Simulation summary

compound, case, functional, remark, Gibbs energy barrier at 25 °C (largest rise from the reactants or any minimum reached first) [kJ/mol], "log10 of the Eyring rate per bond in s⁻¹ (25 °C, 1 mol/L of etchant)"
F⁻-mediated splitting of SiH₂F-GeH₃ (SiGe model cluster) at its Si–Ge bond under aqueous conditions, "extra explicit waters: 3, etchant: 1 M, mechanism: associative", ωB97M-V/C-PCM//B3LYP-D4, this method missed its lab check; ωB97M-V's barriers for Ge and SiGe are far above those from measured etch rates, 49.3, 4.2